Simulation summary

an isolated pair of neutral Cl and I atoms (lowest electronic state found, the interaction energy over the bare nuclei's repulsion) was studied in scalar-relativistic r2SCAN (remark: not checked against measurements), where its screening function at an interatomic distance of 0.6 Å equals 0.0444, its screening function at an interatomic distance of 0.7 Å equals 0.0311, its screening function at an interatomic distance of 0.8 Å equals 0.0224, its screening function at an interatomic distance of 0.9 Å equals 0.0168, its screening function at an interatomic distance of 1 Å equals 0.0126 and its screening function at an interatomic distance of 1.1 Å equals 0.00948. Within scalar-relativistic r2SCAN, a single gas-phase pair of neutral Ar and Cd atoms (lowest electronic state found, the interaction energy over the bare nuclei's repulsion) (remark: not checked against measurements) is found to have a screening function at an interatomic distance of 3.5 Å of 7.44e-06. an isolated pair of neutral S and Ti atoms (lowest electronic state found, the interaction energy over the bare nuclei's repulsion) was studied in scalar-relativistic r2SCAN (remark: not checked against measurements; r2SCAN's free Ti atom has a configuration that isn't the lowest in CCSD(T)), where its screening function at an interatomic distance of 1.4 Å equals 0.00257, its screening function at an interatomic distance of 1.5 Å equals 0.00113, its screening function at an interatomic distance of 1.6 Å equals 3.17e-05 and its screening function at an interatomic distance of 1.8 Å equals -0.00138. Within scalar-relativistic r2SCAN, a single gas-phase pair of neutral Ag and Tl atoms (lowest electronic state found, the interaction energy over the bare nuclei's repulsion) (remark: not checked against measurements) is found to have a screening function at an interatomic distance of 0.9 Å of 0.00823, a screening function at an interatomic distance of 1 Å of 0.00585 and a screening function at an interatomic distance of 1.1 Å of 0.00417. a single gas-phase pair of neutral K and Sn atoms (lowest electronic state found, the interaction energy over the bare nuclei's repulsion) was studied in scalar-relativistic r2SCAN (remark: not checked against measurements), where its screening function at an interatomic distance of 2 Å equals 0.000618, its screening function at an interatomic distance of 2.2 Å equals 0.000297, its screening function at an interatomic distance of 2.4 Å equals 4.02e-05, its screening function at an interatomic distance of 2.6 Å equals -0.000137 and its screening function at an interatomic distance of 2.8 Å equals -0.000253. Within scalar-relativistic r2SCAN, a single gas-phase pair of neutral Cr and Os atoms (lowest electronic state found, the interaction energy over the bare nuclei's repulsion) (remark: not checked against measurements; lacks spin-orbit coupling, which matters here) is found to have a screening function at an interatomic distance of 1 Å of 0.00490, a screening function at an interatomic distance of 1.1 Å of 0.00315, a screening function at an interatomic distance of 1.2 Å of 0.00195, a screening function at an interatomic distance of 1.3 Å of 0.00115, a screening function at an interatomic distance of 1.4 Å of 0.000622 and a screening function at an interatomic distance of 1.5 Å of 0.000291. Within scalar-relativistic r2SCAN, a single gas-phase pair of neutral Cl and Se atoms (lowest electronic state found, the interaction energy over the bare nuclei's repulsion) (remark: not checked against measurements) is found to have a screening function at an interatomic distance of 1.1 Å of 0.00891, a screening function at an interatomic distance of 1.2 Å of 0.00612, a screening function at an interatomic distance of 1.3 Å of 0.00403, a screening function at an interatomic distance of 1.4 Å of 0.00250, a screening function at an interatomic distance of 1.5 Å of 0.00140 and a screening function at an interatomic distance of 1.6 Å of 0.000621. a single gas-phase pair of neutral Ta and Pt atoms (lowest electronic state found, the interaction energy over the bare nuclei's repulsion) was studied in scalar-relativistic r2SCAN (remark: not checked against measurements; lacks spin-orbit coupling, which matters here), where its screening function at an interatomic distance of 1.8 Å equals -1.18e-05 and its screening function at an interatomic distance of 2 Å equals -0.000106. Within scalar-relativistic r2SCAN, a single gas-phase pair of neutral Mn and Br atoms (lowest electronic state found, the interaction energy over the bare nuclei's repulsion) (remark: not checked against measurements) is found to have a screening function at an interatomic distance of 2 Å of -0.000400. an isolated pair of neutral P and Zn atoms (lowest electronic state found, the interaction energy over the bare nuclei's repulsion) was studied in scalar-relativistic r2SCAN (remark: not checked against measurements), where its screening function at an interatomic distance of 1.8 Å equals 0.000273, its screening function at an interatomic distance of 2 Å equals -1.48e-05 and its screening function at an interatomic distance of 2.2 Å equals -0.000158. an isolated pair of neutral Rb and Re atoms (lowest electronic state found, the interaction energy over the bare nuclei's repulsion) was studied in scalar-relativistic r2SCAN (remark: not checked against measurements; lacks spin-orbit coupling, which matters here), where its screening function at an interatomic distance of 3 Å equals -3.18e-05. an isolated pair of neutral Tl atoms (lowest electronic state found, the interaction energy over the bare nuclei's repulsion) was studied in scalar-relativistic r2SCAN (remark: not checked against measurements), where its screening function at an interatomic distance of 1 Å equals 0.00441 and its screening function at an interatomic distance of 1.1 Å equals 0.00313.